DFT results

tetragonal Tl2MnSnTe4 [I-42m, #121] by r²SCAN (remark: not the ground state) -> largest local magnetic moment (spin contribution) 4.532 μ_B
orthorhombic Mg3ZrAu2 [Pmc21, #26] by PET-OMAD-S (machine-learned potential) (remark: doubtful: it relaxed to a cell whose proportions differ from the given one's by over 8%; without LO-TO splitting) -> ω_max(Γ) 283 cm^-1